Simulation summary

When a (110)-oriented IrCo4Al5 surface [P4/mmm] (8.1 Å thick) is calculated with vdW-DF3-opt1, the computed band gap is 0.0 eV.
We ran r2SCAN+D4 on a neutral interstitial F atom (F_{i}) in BSiPN4 [R3] (49-site supercell) and found that its computed widest gap near the Fermi level is 4.758 eV and its computed gap between filled and empty levels is 0.000 eV.
When a (010)-oriented LaIrAuAl5 surface [Imm2] (11.0 Å thick) is calculated with r²SCAN, the surface energy is 1.4 J/m².
When a neutral In-on-Rh antisite in Y3Rh3In2 [P63/mcm] (32-atom cell) is calculated with r2SCAN+SOC, the density of states within about 0.4 eV of the Fermi level is 0.608 states/eV per atom.